Simulation summary

(110)-oriented PuRu surface (Pm3̄m), 14.1 Å film | PET-OMat-S (machine-learned potential) | E_surf: 1.00 J m-2
(112̄0)-oriented CrKO₆Os surface (P312), 10.2 Å film | DFT-LDA (remark: not the ground state; doubtful: it includes the strain energy of another functional's geometry) | E_surf: 0.29 J m-2